Simulation summary

r2SCAN meta-GGA predicts that the (110) face of TlSe-type thallium indium diselenide (remark: may be polar) has a surface energy of 0.58 J/m2.

r2SCAN meta-GGA predicts that the (211) face of zinc-blende cadmium selenide in F-43m, #216 has a surface energy of 0.50 J/m2.

r2SCAN's bands fitted to HSE06's (with spin-orbit coupling) predicts that CuAgAsP3 in P21/c (temperature: 600, bands: hse06, carriers: holes, doping: 19) has a band gap of the bands used, in HSE06 with spin-orbit coupling of 0.85 eV.

HSE06+D3 gives the lithium magnesium sulfide Li2Mg2S3 in R-3m, #166 a calculated least direct gap of 5.09 eV, a density of 2.43 g/cm³ and an energy above competing phases of 18 meV/atom.

r2SCAN, for the best-conducting or the mean polarisation gives the lithium magnesium sulfide Li3MgS8 in R-3, #148 (wavelength: 633, thickness: 10) an energy of the lowest plasmon for the best-conducting or the mean polarisation of 1.46 eV.

HSE06, with r2SCAN's spin-orbit correction gives the silver cadmium gallium telluride Ag3Cd3Ga11Te20 in R3, #146 (light: sun, lifetime: 1, gap: HSE06, bands: semilocal) a calculated band gap in the cell of 1.50 eV.

phonons alone in r2SCAN, at 300 K predicts that In2PS in I41/amd (spin-orbit: if heavy) has a phonon-limited resistivity at 300 K of 13.73 μΩ cm and a mean free path of electrons at 300 K in r2SCAN, with any correction for spin-orbit coupling of 12.9 nm.

r2SCAN meta-GGA gives the lithium tantalum nitride LiTa2N3 in P6_3/mcm, #193 a lowest plasma frequency of any direction of 1.71 eV, a highest plasma frequency of any direction of 2.45 eV, a plasma frequency along a of 2.45 eV, a plasma frequency along b of 2.45 eV, a plasma frequency along c of 1.71 eV and a root-mean-square Fermi velocity of 3.40 10⁵ m/s.

r2SCAN+U gives the nickel cobalt oxide Ni4CoO8 in R-3m, #166 a magnetic moment of 0.08 μB/atom.

r2SCAN meta-GGA predicts that Ba5B4O10F2 in C2/c has a bulk modulus of 69 GPa.

HSE06 hybrid DFT predicts that SiB2O5 in Pbam has a calculated band gap of 8.38 eV.

PBE0 gives O16 Pb2 Te7 in C2, #5 a calculated band gap of 4.79 eV.

derived from AMSET without the carriers' screening of phonons (r2SCAN's bands fitted to HSE06's, with spin-orbit coupling), and from the phonons' Boltzmann equation (r2SCAN+rVV10) gives ordered ZnSb0.5As0.5 in P2_12_12_1, #19 (temperature: 300) a peak figure of merit with electrons at 600 K for the lattice scaled from 300 K of 1.56.

r2SCAN+U predicts that Ba10Mg2Al2RuTa2W3O30 in Immm has a magnetic moment of 0.00 μB/atom.

r2SCAN meta-GGA predicts that the (0001) face of potassium yttrium hafnium nitride KYHf2N4 in R-3m, #166 (remark: may be polar) has a surface energy of 1.86 J/m2.

r2SCANh, of the electrons alone, at long wavelengths predicts that Bi2Ti2O7 in Cc has a birefringence of 0.039 and a refractive index of 2.427.

Boltzmann equation in r2SCAN+U, with K's mass set to 23 gives the potassium molybdenum oxide KMoO2 in R-3m, #166 (temperature: 300, mass of: K, mass: 23.0) a mean width of the phonons, as a share of their frequency, at 300 K by the Boltzmann equation in r2SCAN+U, with one element's mass changed of 1.39 %, a share of the lattice thermal conductivity that is tunnelling between modes at 300 K by the Boltzmann equation in r2SCAN+U, with one element's mass changed of 1.11 %, a share of the heat-carrying phonons' scattering that is by four-phonon collisions at 300 K by the Boltzmann equation in r2SCAN+U, with one element's mass changed of 17.4 % and a free path beyond which half of the heat is carried at 300 K by the Boltzmann equation in r2SCAN+U, with one element's mass changed of 32.7 nm.

HSE06 hybrid DFT gives the cesium cadmium gallium telluride Cs3CdGaTe4 in P2_12_12_1, #19 a magnetic moment of 0.00 μB/atom.

r2SCAN+rVV10 gives InIr3S6 in I41/amd (temperature: 300) a lattice thermal conductivity along c at 300 K by the Boltzmann equation in r2SCAN of 14.90 W/(m K).

r2SCAN meta-GGA predicts that the (01-14) surface of Mg6SnO3 in P-3m1 has a surface energy of 0.54 J/m2.

When InS (Pnnm) is measured, the formation enthalpy is -33.6 kcal/mol (298 K, combustion calorimetry). HSE06+D3 predicts that indium monosulfide in R-3m, #166 has a formation energy of -0.63 eV/atom.

DFT (PBEsol) gives intermetallic Ti2RuRh in Fm-3m, #225 a bulk modulus of 221 GPa.

r2SCAN meta-GGA predicts that the actinium titanium oxide AcTiO3 in Pnma, #62 (remark: the magnetic order is undecided) has a magnetic moment of 0.00 μB/atom.

HSE06 hybrid DFT predicts that O6 Po1 Ti2 in C2, #5 has a magnetic moment of 0.00 μB/atom.

r2SCAN meta-GGA gives B1 C17 Ca3 in Amm2, #38 a magnetic moment of 0.00 μB/atom.

r2SCAN meta-GGA gives the hafnium germanide Hf3Ge in P4_2/n, #86 a magnetic moment of 0.00 μB/atom.

r2SCAN meta-GGA gives Al2 O6 Te1 in Pbcn, #60 a bulk modulus of 229 GPa.

DD-r2SCANH gives MgAl3SiP5 in P21 a calculated band gap of 2.77 eV.

r2SCAN meta-GGA gives intermetallic Pd2PtHgIn2 in Pmc2_1, #26 a density of 13.20 g/cm³, an energy above competing phases of 82 meV/atom, a cohesive energy of 3.61 eV/atom and a states at Fermi level of 0.34 per eV per atom.

an optimally tuned hybrid (PBE-based) predicts that the rubidium platinum arsenide Rb2PtAs2 in Cmcm, #63 has a tuned share of exact exchange at short range of 18.9 % and a spread of the Wannier function that it's tuned on of 1.44 Å².

r2SCAN meta-GGA predicts that the (10-10) face of platinum aluminum oxide Pt5Al2O4 in P-3m1, #164 has a work function of 5.16 eV.

Boltzmann equation in r2SCAN+rVV10 gives the silver copper aluminum telluride AgCuAl2Te4 in I-4, #82 a share of the lattice thermal conductivity that is tunnelling between modes at 300 K by the Boltzmann equation in r2SCAN of 2.00 %, a ratio of the lattice thermal conductivity in r2SCAN with dispersion forces at 300 K in the best direction to that in the worst of 1.2, a lattice thermal conductivity in r2SCAN with dispersion forces at 300 K in the worst direction of 3.40 W/(m K), a mean width of the phonons, as a share of their frequency, in r2SCAN with dispersion forces at 300 K of 1.6 % and a mean lattice thermal conductivity at 300 K by the Boltzmann equation in r2SCAN of 3.92 W/(m K).